DFT results

A gold substitutional on palladium (4-fold site) in orthorhombic Pd$_{7}$BiAs$_{2}$ (Fmmm) (1 out of 21) was studied in BEEF-vdW (remark: doubtful: it includes the strain energy of another functional's geometry), where its ΔE$_{sub}$ equals 1.04 eV.
Fe substituting for Cu in UCu4Al8 (I4/mmm) (1 in 8) was studied in PBEsol (remark: doubtful), where its unit-cell edge length a equals 8.693 Å, its c-axis length equals 5.071 Å, its ⟨d⟩ from the doped site to its 10 NNs equals 2.545 Å and its volumetric strain based on volume per atom equals -0.971 %.
A neutral P vacancy in Ga3BN3P (P3m1) (32-atom cell) was studied in PBEsol (remark: doubtful: the moment doesn't fit the electron count, so bands are partly filled on this k-mesh), where its computed energy separation between the highest filled and lowest empty states equals 0.000 eV.
A neutral Ru-on-Cu antisite in Ru2PtCuAl2 (Cmmm) (24-atom cell) was studied in r2SCAN, where its DOS within ~0.4 eV of E$_{F}$ equals 0.695 states/eV per atom.
Within revTPSS, a neutral vacant platinum site (8-fold site) in monoclinic Nb$_{4}$Pt$_{5}$Ge$_{5}$ (C2) (28-atom host supercell, chemical potentials taken from the elemental phases) (remark: doubtful: it includes the strain energy of another functional's geometry) is found to have an energy of formation of 2.53 eV.
Z phase (TaCrN) was studied in HSE06, where its cell volume per atom equals 10.9 Å³/atom.
the (1 1 0) tetragonal RbAlO$_{2}$ surface (I-42d) (7.9 Å slab) was studied in r2SCAN+D3(BJ)-ATM, where its ionization energy equals 4.95 eV.
orthorhombic CaSn$_{2}$S$_{5}$ (Pmmn) was studied in r2SCAN+D3(BJ), where its cell volume per atom equals 26.8 Å³/atom.
A neutral vacant gallium site (13-fold site) in hexagonal IrGa$_{2}$ (P-62m) (calculated in a cell of 27 atoms) was studied in r2SCAN, where its DOS within ~0.4 eV of E$_{F}$ equals 0.307 states/eV per atom.
A phosphorus substitutional on oxygen (2-fold site) in InVO$_{4}$-V (dopant: P, 12.5%) was studied in PBEsol, where its total magnetization of the cell equals 1 μB and its largest local magnetic moment (spin contribution) equals 0.427 μB.
A neutral vacant magnesium site (site 2 of 3) in trigonal Mg$_{3}$CdZn$_{4}$S$_{8}$ (P3m1) (64-atom host supercell, chemical potentials taken from the elemental phases) was studied in PBEsol (remark: doubtful: the cell isn't fully relaxed), where its energy of formation equals 5.80 eV.
Within r2SCAN, neutral antisite ruthenium on the arsenic sublattice in tetragonal CsRu$_{2}$As$_{2}$ (I4/mmm) (calculated in a cell of 25 atoms) is found to have a DOS within ~0.4 eV of E$_{F}$ of 0.624 states/eV per atom.
Ag2SiSe3 (Cmc21) was studied in SevenNet-l3i5 (machine-learned potential), where its polycrystalline shear modulus in the Voigt-Reuss-Hill approximation equals 10.11 GPa, its Young's modulus (Voigt–Reuss–Hill average) equals 28.09 GPa, its ν$_{VRH}$ equals 0.389, its polycrystalline longitudinal sound velocity equals 3.260 km/s, its shear sound speed (polycrystalline) equals 1.391 km/s and its θ$_{D}$ from elastic constants equals 159.1 K.
Within HSE12, the (1 0 0) orthorhombic AuAg$_{4}$In surface (Cmmm) (8.2 Å slab) is found to have a computed bandgap of 0.00 eV.
The (100) surface of CaY3Zr2N6 (C2/m) (14.2 Å film) was studied in r2SCAN, where its average distance from each atom to its closest neighbor equals 2.291 Å, its vertical distance between the film's topmost and bottommost nuclei equals 11.97 Å and its shortest interatomic contact equals 2.054 Å.
Sn substituting for Al in Mo3Al2C (P4132) (1 in 16) was studied in AM05 (remark: doubtful: the cells may differ in a second way, such as a distortion that only some of them made, so their differences needn't come from the stated change), where its DOS within ~0.4 eV of E$_{F}$ equals 0.659 states/eV per atom.
Within HSEsol, an indium substitutional on nickel in cubic Ni$_{3}$Si (Pm-3m) (1 out of 24) is found to have a DOS within ~0.4 eV of E$_{F}$ of 0.267 states/eV per atom.
Within PBEsol, tetragonal Nb$_{2}$Co$_{2}$In (P4/mbm) is found to have a C$_{33}$ of 271.2 GPa, a C$_{44}$ of 83.24 GPa, a ν$_{VRH}$ of 0.333, a polycrystalline longitudinal sound velocity of 5.611 km/s, a shear sound speed (polycrystalline) of 2.810 km/s and a θ$_{D}$ from elastic constants of 381.4 K.
Within r2SCAN, orthorhombic Mg$_{2}$NiSO$_{3}$ (Amm2) is found to have a mean nearest-neighbour (NN) distance of sulfur for a coordination number of 4 of 2.372 Å.
triclinic Al$_{5}$InGa$_{2}$Sb$_{4}$As$_{4}$ (P1) was studied in SCAN (remark: doubtful: it includes the strain energy of another functional's geometry), where its formation enthalpy equals -0.15 eV/atom.
cubic HfMnIr$_{2}$ (Fm-3m) was studied in r2SCAN, where its unit-cell edge length a equals 6.331 Å.
orthorhombic W$_{4}$Mn$_{3}$Cr$_{5}$Ge$_{2}$Si$_{2}$ (Fmm2) was studied in r2SCAN, where its DOS within ~0.4 eV of E$_{F}$ equals 0.622 states/eV per atom, its near-E$_{F}$ spin polarization equals 3.02 %, its largest local magnetic moment (spin contribution) equals 2.795 μB and its energy relative to the composition-weighted average of W$_{2}$Mn$_{4}$GeSi and W$_{2}$Cr$_{4}$GeSi in their P4/mmm forms equals -5.189 meV atom⁻¹.
Within r2SCAN, the (10-10) rhombohedral CoPtF$_{6}$ surface (R-3) (5.8 Å slab) (remark: doubtful: the gap is so narrow that the bands may be crossed or inverted) is found to have a computed bandgap of 0.11 eV.
Within PBEsol, neutral antisite magnesium on the gallium sublattice in tetragonal SrMg$_{2}$AuGa (I4mm) (25-atom host supercell, chemical potentials taken from the elemental phases) is found to have an energy of formation of 0.78 eV.